Computed values

- alpha-quartz SiO₂, Cr_Si defect, net spin 3 μB at charge -1 and 4 μB at charge -2, in a metastable form at charge -2: DFT-HSE06 double acceptor level (-2/-1) above Ev 7.28 eV, double acceptor level (-2/-1) below Ec 0.55 eV
- InGaZnO₄ (amorphous), In atom (neighbours O at 2.15, 2.16, 2.25, 2.34 and 2.42 Å; H at 1.79 Å; nearest metal Zn at 3.06 Å; 1.79 Å from the defect) at an O vacancy holding one H (charge -1; as H on metal; the missing O was bonded to 1 In, 1 Ga and 1 Zn; nearest metals In at 1.8 Å, Zn at 1.9 Å, Ga at 2.1 Å, In at 2.7 Å and In at 3.5 Å): HSE06 ΔSCF on r2SCAN geometries (remark: not checked against measurements; a learned potential made the glass; it may ionize in a larger cell; metals trap two of the electrons, and in HSE06 such forms are almost never as stable as charge +1; without the cell's charged background, about 0.2 eV higher per unit of positive charge) XPS chemical shift ΔEb of the In 3d level relative to its mean in the defect-free film -0.32 eV